First-principles data

crystal & case & functional & Bader charge of the reacting Zr atom at the transition state [e] & Bader charge of the reacting O atom at the transition state [e] & Bader charge of the reacting Si atom at the transition state [e] & Bader charge of the reacting N atom at the transition state [e] \\
\hline
hydroxylated ZrO2(-111) in the monoclinic phase, with 4.5 bridging OH/nm² & reaction C4H12NSi* + H2 → C4H13NSi + H* at a full inhibitor layer of bis(dimethylamino)dimethylsilane (bound by SiMe2(NMe2)2 + H* → SiC4H12N* + C2H7N; 2.3 per nm²), in-plane cell area 1.33 nm² & r²SCAN+rVV10 & 2.68 & -1.47 & 3.00 & -1.41 \\